Calculated properties

- AlPS4 (aluminium thiophosphate) (P222), S-site Br (Br(S)) (site 2 of 2), 1 out of 16: PBE+D3(BJ) energy of substitution 0.33 eV
- MgCd4ZnSe6 (Pm), Se-site Sb (Sb(Se)) (site 2 of 6), 1 out of 12: MACE-MPA-0 (machine-learned potential) energy of substitution 1.82 eV
- TiSn2S6 (P-3m1), Ti-site Sb (Sb(Ti)), 1 out of 4: PET-OMat-S+D3(BJ) (machine-learned potential) energy of substitution 2.97 eV
- Ge3N4 (germanium(IV) nitride) (I-43d), N-site C (C(N)), 1 out of 16: SevenNet-0 (machine-learned potential) energy of substitution 2.42 eV